ReCoCuPb in F-43m, #216 by DFT (PBEsol) => cell volume per atom 14.6 Å^3/atom
GeSi5N8 in I-4, #82, ε_biax = +2% in the (110) plane, all other strains zero by GFN1-xTB (tight binding) => average electron effective mass 0.84 m_0